crystal	symmetry	method	result
La2Zr2O7 (lanthanum zirconate)	Fd-3m, #227	HSE06	calculated smallest direct band-gap energy E_g,dir 5.60 eV; calculated E_gap with SO coupling 5.58 eV
AgCu2PSe4	I-42m, #121	HSE06	calculated smallest direct band-gap energy E_g,dir 1.25 eV